Computed values

formula, symmetry, system, theory, remark, substitution energy E_sub [eV]
wurtzite-stannite MgCu2SiSe4, -, "substitutional Sb impurity at the Si site (Sb_Si), on 1 of 4 sublattice sites", DFT (LDA), doubtful: it includes the strain energy of another functional's geometry, 1.73
L12 Pt3Sn, -, "rhenium dopant on a tin site, 1 in every 8 substituted", DFT-PBEsol, -, 2.55
CaYIn6, "P4/mmm, tetragonal", "substitutional La impurity at the Y site (La_Y), on 1 of 4 sublattice sites", vdW-DF-cx, doubtful: it includes the strain energy of another functional's geometry, -0.04
magnesium tetraphosphide, "P-1, triclinic", "substitutional Pb impurity at the P site (Pb_P) (4-fold site), on 1 of 24 sublattice sites", DFT-PBEsol, -, 1.95
ordered In0.25Ga0.75P0.5Sb0.5, "P-4m2, tetragonal", "substitutional Si impurity at the Ga site (Si_Ga) (next to 4 Sb), on 1 of 12 sublattice sites", GAM, doubtful, 1.14
CaV2O5, "Pmmn, orthorhombic", "substitutional Se impurity at the vanadium site (Se_V), on 1 of 8 sublattice sites", DFT-PBEsol, -, 5.79
rock-salt GaTe, Fm-3m, "I substituting for Te, 1 in 16", rMS-RPBEl, doubtful: it includes the strain energy of another functional's geometry, 0.47
Ag6Zn6Sn, "C2/m, monoclinic", "substitutional Cu impurity at the Ag site (Cu_Ag) (site 3 of 3), on 1 of 12 sublattice sites", DFT (LDA), doubtful: it includes the strain energy of another functional's geometry, 0.31